formula; space group; case; method; calculated minimum vertical band gap [eV]
monoclinic Cd2Hg4S3Se3; Cm; -2.4% biaxial strain in the (100) plane; HSE; 0.524